Simulation summary

crystal, symmetry, system, method, remark, hole mass (harmonic mean over directions) [m_e]
Pb2SnGeF8, P4mm, -, LDA, -, 3.073
ZrAl2SrO6, "R32, rhombohedral", 6 GPa, PBE, doubtful, 1.963
strontium magnesium tetrafluoride (SrMgF4), "Cmc2_1, orthorhombic", "biaxial ε_∥ = -2%, (001) plane", PBE, doubtful, 6.551
K2AuCl3, P-3m1, -, PBE, doubtful, 1.540